{"compound": "SiO2(101) (α-cristobalite, 4.9 single silanols/nm²)", "system": "band of the C-C stretch of CH bonded to two C and Ru (the lower in wavenumber of 2 such; one mode per cell) at the reacting site before the step O-Ru(C5H5)(CO)2* + H2O → O-Ru(OH)(CO)2* + CpH (earlier: RuCpEt(CO)2 binds at O-H and loses Et as C2H6), 1.6 nm² cell", "method": "GGA-PBEsol", "average length of the stretching bonds [angstrom]": 1.430}
{"compound": "InGaZnO4 (amorphous, surface OH: 6.9 nm⁻²)", "system": "band of the O-H stretch of hydrogen-bonded OH bonded to Ga and In (one mode per cell) at the reacting site after the step O-H* + AlMe3 → O-AlMe2* + CH4, 1.2 nm² cell", "method": "rev-vdW-DF2", "remark": "one small patch, and a learned potential made the glass; the product may have lower forms", "average length of the stretching bonds [angstrom]": 0.992}
{"compound": "HfO2 (amorphous, surface OH: 6.7 nm⁻²)", "system": "band of the Hf-O stretch of OH bonded to Hf (mixed with the bend of OH bonded to Hf; 2 modes per cell) at the reacting site before the step O-H* + MoO2Cl2 → O-MoO2Cl* + HCl, 1.2 nm² cell", "method": "r²SCAN+rVV10", "remark": "one small patch, and a learned potential made the glass", "average length of the stretching bonds [angstrom]": 2.010, "k∥ (Cartesian, interatomic, along the bond) [eV/Å²]": 14.5, "proportion of the band due to the named motion [%]": 62}
{"compound": "(0001) face of beta-Si3N4 carrying 6.0 NH2 sites and 6.0 NH sites per nm²", "system": "band of the N-H stretch of weakly hydrogen-bonded NH bonded to two Si (the lower in wavenumber of 2 such; one mode per cell) at the reacting site before the step N-HfCl3* + NH3 → N-HfCl2(NH2)* + HCl (earlier: HfCl4 binds at N-H and loses Cl as HCl), 1.5 nm² cell", "method": "rev-vdW-DF2", "average length of the stretching bonds [angstrom]": 1.034}
{"compound": "otherwise H-passivated Si(001)-(2×1) surface", "system": "band of the Si-Ge stretch of GeH3 bonded to Si (mixed with the motion of the slab's own bonds; one mode per cell) at the reacting site after the step Ge2H6(g) → GeH3* + GeH3* (at the two atoms of one dimer (bare Si and bare Ge)), 2.4 nm² cell", "method": "GGA-PBEsol", "remark": "the product may have lower forms", "average length of the stretching bonds [angstrom]": 2.375}
{"compound": "clean Mo(110)", "system": "band of the antisymmetric N-H stretch of NH2 bonded to two Mo (2 modes per cell) at the reacting site after the step N2H4 → NH2* + NH2* (N2H4 dissociates at its N-N bond), 1.1 nm² cell", "method": "r²SCAN+rVV10", "remark": "the product may have lower forms", "average length of the stretching bonds [angstrom]": 1.017, "k∥ (Cartesian, interatomic, along the bond) [eV/Å²]": 39.6}
{"compound": "hydroxylated α-Al2O3(0001), with 15.3 bridging OH per nm²", "system": "band of the symmetric Si-O stretch of O bonded to C and Si (mixed with the skeletal bend at Si bonded to C and three O; the higher in wavenumber of 2 such; one mode per cell) at the reacting site after the step O-H* + SiPh(OMe)3 → O-SiPh(OMe)2* + MeOH, 1.4 nm² cell", "method": "rev-vdW-DF2", "remark": "the product may have lower forms", "average length of the stretching bonds [angstrom]": 1.670}
{"compound": "bare Ru(0001)", "system": "band of the symmetric Ru-F stretch of F bonded to three Ru (2 modes per cell) at the reacting site before the step WF4* → WF3* + F* (earlier: WF6 dissociates at its bond to F, then the fragment gives F to the face), 1.0 nm² cell", "method": "rev-vdW-DF2", "average length of the stretching bonds [angstrom]": 2.261}